DFT results

According to DFT (r2SCAN), a neutral Cu vacancy in CuSnSb2 [I-42d] (32-atom cell, from the pure elements) has a formation energy of 0.8 eV.
According to DFT (r2SCAN), the (10-10) face of CoAlF6 (cobalt aluminum fluoride) [R-3, no. 148] (4.3 Å slab) (remark: doubtful: the cells may differ in a second way, such as a distortion that only some of them made, so their differences needn't come from the stated change) has a surface energy of 0.4 J/m².
According to hybrid DFT (HSE06), the (100) face of In2STe2 [Imm2, no. 44] (6.5 Å slab) has a computed smallest direct gap of 2.367 eV.
At the DFT-PBEsol level, the (10-10) face of V3Mo3Si2 (vanadium molybdenum silicide) [R32, no. 155] (3.9 Å slab) shows a density of states within about 0.2 eV of the Fermi level of 1.016 states/eV per atom.